Simulation summary

Crystal; Symmetry; Theory; ΔE_f [eV/atom]; experiment
ZrF4; P21/c, #14; DFT (r2SCAN); -4.0; ZrF4 (monoclinic, C2/c): formation enthalpy = -1911.3 kJ/mol, or -3.9619 eV/atom (298 K)
Cs5U2F12; C2/m, #12; r²SCAN+U; -3.5; -
C6H18N16O6; P-1; r²SCAN+rVV10; -0.2; -
ZrPdIn; P63/mmc, #194; DFT (r2SCAN); -0.6; -
Hf2MnRh; Fm-3m, #225; DFT (r2SCAN); -0.5; -
La2TcO5; I4/m, #87; DFT (r2SCAN); -3.0; -
Cs3CuCl5; Ibam, #72; r²SCAN+rVV10; -1.8; -
CsNaAl2I8; P-3, #147; r²SCAN+rVV10; -1.1; -
Cd4Al6PoO12; I-43m, #217; DFT (r2SCAN); -2.5; -
Y2MnFeGe2C; Cm, #8; DFT (r2SCAN); -0.6; -
Y2BiTe; R-3m, #166; r²SCAN+rVV10; -1.4; -
V5CoPt4; P4/mmm, #123; DFT (r2SCAN); -0.5; -
RbHg2Br4; P1, #1; r²SCAN+rVV10; -0.9; -
Fr3MoF8; I-42m, #121; r²SCAN+U; -2.9; -
CeHgF6; Fm-3m; DFT (r2SCAN); -3.0; -
Y7Al; Fm-3m; DFT (r2SCAN); 0.0; -
(NH4)4P4S8·2H2O; Pbam, #55; r²SCAN+rVV10; -0.5; -
Sr2CeTa2N6; I4/mmm, #139; DFT (r2SCAN); -1.5; -
Ca3Ti2Si4O14; C2/c, #15; r²SCAN+U; -3.3; -
Ba2AgNpS5; Cmc21, #36; r²SCAN+rVV10; -1.7; -
Cs2LiNbSe4; Fddd, #70; r²SCAN+rVV10; -1.3; -
MnFe6Ga; P-6m2; DFT (r2SCAN); 0.0; -
Na2ZrI6; R-3; r²SCAN+rVV10; -1.2; -
C12H17KO; P21, #4; r²SCAN+rVV10; -0.2; -